In2GaP2Bi (P3m1), -1.5% biaxial strain in the (0001) plane by PBEsol+D3(BJ) -> DOS within ~0.2 eV of EF 0.044 states/eV per atom
ordered Sc0.5In0.5N (P4/mmm, no. 123) by PET-MAD-S 1.6 (machine-learned potential) -> E_form -1.05 eV atom⁻¹
ScIn2GaO6 (R3, no. 146), +3% biaxial strain in the (0001) plane, other dimensions held by GGA-PBEsol -> calculated band gap 1.83 eV
hafnium germanate (Cmmm, no. 65) by GGA-PBEsol -> lattice parameter a 6.499 Å, cell parameter along the b axis 6.627 Å, unit-cell edge length c 3.043 Å, crystallographic density Dx 7.984 g/cm³, mean nearest-neighbour (NN) spacing 1.937 Å, shortest Ge–neighbor distance in the first coordination shell 1.891 Å
RbAgO (P4/nmm) by PBE+D3(BJ) -> CBM effective mass 0.68 m0
Pr3GaC (Pm-3m) by GGA-PBE -> DOS within ~0.2 eV of EF 3.915 states/eV per atom, spin polarization near the Fermi level 83.55 %, maximum site-projected spin moment 1.853 μB
ordered Ge0.25Si0.75O2 (Immm, no. 71) by MACE-MPA-0 (machine-learned potential) -> V/N 8.5 Å^3/atom
HfZrS4 (P-3m1), -4.5% uniaxial strain along [1-100] by LDA -> CBM effective mass 0.41 m0
Y2ScInN4 (Cm), +2% biaxial strain in the (001) plane by r²SCAN -> static dielectric constant κ 73.6
NbReS2Se2 (P3m1, no. 156) by PBE+D3(BJ) -> V/N 18.9 Å^3/atom
RhNiCu (I4mm, no. 107), +2% biaxial strain in the (001) plane by LDA -> magnetization M 0.29 μB per atom
ordered In0.75Ga0.25P0.25Sb0.75 (Pmm2, no. 25), +0.75% biaxial strain in the (001) plane by PBEsol+D3 -> V/N 30.8 Å^3/atom
ordered PbS0.25Se0.75 (Pmm2, no. 25) by vdW-DF-C09 (remark: doubtful) -> V/N 28.4 Å^3/atom
Mo3Sb2 (R-3m, no. 166), at 3 GPa by r²SCAN -> lattice parameter a 5.749 Å, unit-cell edge length c 20.09 Å, crystallographic density Dx 9.206 g/cm³, mean nearest-neighbour (NN) spacing 2.743 Å, shortest Mo–neighbor distance in the first coordination shell 2.684 Å, largest Mo–ligand distance in the first coordination shell 3.028 Å
Zn3S2Se (P3m1, no. 156) by PET-OMAD-S (machine-learned potential) -> V/N 20.2 Å^3/atom
ordered ZnTe0.75S0.25 (Cc, no. 9), P1 order with 42% unlike pairs by PW91 -> bulk modulus B 48 GPa